Calculations on monoclinic NaCrSi$_2$O$_6$ (space group C2/c) with r2SCAN+U yield a magnetic moment per atom of 0.30 μB/atom.